Simulation summary

Within GGA-PBE, Mn2NbP12 in C2/c is found to have a ΔEf of -0.41 eV/atom.

InSbO2S2 in Cmmm was studied in MACE-MPA-0 (machine-learned potential), where its ΔEf equals -0.82 eV/atom.

GaIn3As4 in P3m1 was studied in PBE+rVV10L (remark: doubtful: it includes the strain energy of another functional's geometry), where its ΔEf equals -0.19 eV/atom.

Within PET-MAD-S 1.6 (machine-learned potential), W2MoN3 in P-62c is found to have a ΔEf of -0.27 eV/atom.

ZnCd3S4 in Pm was studied in DFT-LDA (remark: doubtful: it includes the strain energy of another functional's geometry), where its ΔEf equals -0.71 eV/atom.

AlGa5PAs5 in Pm was studied in PET-OMat-S (machine-learned potential), where its ΔEf equals -0.37 eV/atom.

Within rev-vdW-DF2, Al2Zr4CN in P-3m1 (remark: doubtful: it includes the strain energy of another functional's geometry) is found to have a ΔEf of -0.97 eV/atom.

Within r²SCAN, Al2CoNb in I-4m2 is found to have a ΔEf of -0.18 eV/atom.

AlB3N2P2 in Amm2 was studied in PET-MAD-S 1.6 (machine-learned potential), where its ΔEf equals -0.24 eV/atom.

Within r²SCAN, TaP in P-6m2 is found to have a ΔEf of -1.02 eV/atom.

Within GGA-PBEsol, Ba3ZrSn2O9 in P-3m1 is found to have a ΔEf of -2.68 eV/atom.

Within RPBE, VZrHf2Si4 in Pmm2 (remark: doubtful: it includes the strain energy of another functional's geometry) is found to have a ΔEf of -0.38 eV/atom.

Ti3Sr2BaO9 in P4/mmm was studied in GGA-PBEsol, where its ΔEf equals -3.28 eV/atom.

MnCdSSe in Cm was studied in SevenNet-0 (machine-learned potential), where its ΔEf equals -0.55 eV/atom.

Within MS2, Sn2Au3Co3 in P-6m2 (remark: doubtful: it includes the strain energy of another functional's geometry) is found to have a ΔEf of 0.03 eV/atom.

ScY2BN4 in Pmm2 was studied in SCAN (remark: doubtful: it includes the strain energy of another functional's geometry), where its ΔEf equals -1.08 eV/atom.